## intermetallic CaZnGa3 in No. 119
PET-MAD-S 1.6 (machine-learned potential) results
minimum optical phonon frequency ω_min at the Γ point (imaginary modes negative): 42.83 1/cm

## MgZr3P in Pm-3m
MACE-MPA-0 (machine-learned potential) results
minimum optical phonon frequency ω_min at the Γ point (imaginary modes negative): 40.74 1/cm

## cubic CdO2 in Pa-3, -1.2% biaxial strain in the (110) plane
r2SCAN results
minimum optical phonon frequency ω_min at the Γ point (imaginary modes negative): 78.67 1/cm
average high-frequency dielectric constant: 3.891
isotropically averaged refractive index n(λ → ∞): 1.973

## CaO2 (calcium oxide) in No. 33, -3% biaxial strain in the (001) plane, other dimensions held
PBEsol results
minimum optical phonon frequency ω_min at the Γ point (imaginary modes negative): 132.1 1/cm
average high-frequency dielectric constant: 3.600
isotropically averaged refractive index n(λ → ∞): 1.897
measured: unstrained CaO2 (tetragonal, I4/mmm): refractive index 1.895 (at 589 nm)